Crystal; Case; Theory; Remark; Energy relative to 0.5 rutile TiO2 + 0.5 rutile GeO2 [meV per formula unit]
TiO2/GeO2 superlattice (rutile phase, (110) stacking); repeating sequence of 2 then 2 cation planes, unstressed cell; r²SCAN+rVV10; not checked against measurements; 35.3